Simulation summary

| crystal | symmetry | system | theory | mean density of states in a window of roughly ±0.2 eV centred on EF [states/eV per atom] |
|---|---|---|---|---|
| CaAg₂GaS₄(100) surface | I-42m, #121 | film thickness 6.8 Å | r²SCAN | 0.549 |